Ga2Al2As3Sb (C2) by SG4 -> enthalpy of formation -0.2 eV atom⁻¹
ordered Na0.5Li0.5CaSb0.5P0.5 (Pm, monoclinic) by r²SCAN -> enthalpy of formation -1.0 eV atom⁻¹
Sr4AsBiO (I4mm, tetragonal) by GGA-PBEsol -> enthalpy of formation -1.6 eV atom⁻¹
Cr3WCu4Al4 (I4mm, tetragonal) by GGA-PBEsol -> enthalpy of formation -0.1 eV atom⁻¹